Simulation summary

Compound; System; Theory; Remark; log10 of the relative uptake rate on W(110) versus SiO2 at 150 °C; log10 of the relative uptake rate on W(110) versus SiO2 at 250 °C
clean W(110) vs. amorphous SiO2 with 4.1 OH/nm²; "initial uptake of HfCl4 after the inhibitor (dimethylamino)trimethylsilane (100 Pa; a full layer wherever it stays), precursor pressure of 10 Pa"; transition-state theory on rev-vdW-DF2//r2SCAN+rVV10 (no better than guessing on published processes); "this method missed its lab check on sticking probabilities; first steps on ideal surfaces, not a film's selectivity; one patch of a glass that a learned potential made; the slab has a lower form; this approach missed its lab check on selectivity; uptake on SiO2 may be too high; uptake on W(110) is rough"; 8.9; 7.3